| Crystal | Case | Method | Remark | Result |
|---|---|---|---|---|
| one N2 molecule on free-standing monolayer h-BN with a four-atom hole (one N and its three neighbours) whose 6 rim atoms are replaced by O | at the transition state for passing through | HSE06-D3(BJ) on r²SCAN+rVV10 geometries | - | calculated E_LUMO − E_HOMO at Γ (68 sheet atoms per periodic cell) 5.88 eV |
| isolated CO molecule on defect-free, free-standing hexagonal bilayer SiO2 | transition-state structure for through-plane transport | HSE06-D3(BJ) on r²SCAN+rVV10 geometries | - | calculated E_LUMO − E_HOMO at Γ (84 sheet atoms per periodic cell) 6.99 eV |
| one neon atom on suspended defect-free monolayer 1H-WS2 | at the bottom of the physisorption potential well | HSE06-D3(BJ) on r²SCAN+rVV10 geometries | - | calculated E_LUMO − E_HOMO at Γ (81 sheet atoms per periodic cell) 2.32 eV |
| lone Se atom on a substrate-free monolayer of hexagonal BN with one vacant B site | transition-state structure for through-plane transport | r²SCAN+rVV10 | - | calculated E_LUMO − E_HOMO at Γ (71 sheet atoms per periodic cell) 0.89 eV |
| one He atom on free-standing monolayer 1H-WSe2 with two Se vacancies, one in each face and as close as they can be | in its physisorption well | HSE06-D3(BJ) on r²SCAN+rVV10 geometries | - | calculated E_LUMO − E_HOMO at Γ (79 sheet atoms per periodic cell) 1.68 eV |
| one H2O molecule on free-standing monolayer 1H-MoS2 with one S vacancy in the upper face | in its physisorption well on the upper side | HSE06-D3(BJ) on r²SCAN+rVV10 geometries | - | calculated E_LUMO − E_HOMO at Γ (80 sheet atoms per periodic cell) 1.72 eV |
| one Ar atom on free-standing monolayer h-BN with a triangular nine-atom hole (six B and three N) whose 9 rim atoms each carry one H | at the bottom of the physisorption potential well | HSE06-D3(BJ) on r²SCAN+rVV10 geometries | - | calculated E_LUMO − E_HOMO at Γ (96 sheet atoms per periodic cell) 5.30 eV |
| one Ne atom on free-standing monolayer h-BN with a divacancy | transition-state structure for through-plane transport | HSE06-D3(BJ) on r²SCAN+rVV10 geometries | bonds of the sheet break open | calculated E_LUMO − E_HOMO at Γ (70 sheet atoms per periodic cell) 2.40 eV |
| one HF molecule on free-standing monolayer 1H-WS2 with two S vacancies, one in each face and as close as they can be | dissociated and chemisorbed | HSE06-D3(BJ) on r²SCAN+rVV10 geometries | one such state, which may not be the lowest | calculated E_LUMO − E_HOMO at Γ (79 sheet atoms per periodic cell) 1.23 eV |
| one Ar atom on free-standing pristine monolayer 1H-MoSe2 | at the transition state for passing through | HSE06-D3(BJ) on r²SCAN+rVV10 geometries | - | calculated E_LUMO − E_HOMO at Γ (81 sheet atoms per periodic cell) 0.96 eV |
| one H2 molecule on free-standing monolayer 1H-WSe2 with one Se vacancy in the upper face | in its physisorption well on the upper side | HSE06-D3(BJ) on r²SCAN+rVV10 geometries | the molecule can also react with the sheet | calculated E_LUMO − E_HOMO at Γ (80 sheet atoms per periodic cell) 1.74 eV |
| one Br atom on free-standing monolayer h-BN with a single B vacancy | where it lands | r²SCAN+rVV10 | - | calculated E_LUMO − E_HOMO at Γ (71 sheet atoms per periodic cell) 1.72 eV |
| one helium atom on suspended defect-free monolayer 1H-MoS2 | at the bottom of the physisorption potential well | r²SCAN+rVV10 | - | calculated E_LUMO − E_HOMO at Γ (81 sheet atoms per periodic cell) 1.78 eV |